Q: What does PET-OMat-S (machine-learned potential) give for GeSb2SeTe3 (Imm2)?
A: The minimum optical phonon frequency ω_min at the Γ point (imaginary modes negative) is -99.82 1/cm.